Calculated properties

Formula	Symmetry	System	Method	D(E) averaged from about 0.4 eV below to about 0.4 eV above E_F [states/eV per atom]
Zn2NiCo	#225	Li atom occupying a Ni lattice site, 1 in 8	GAM	0.805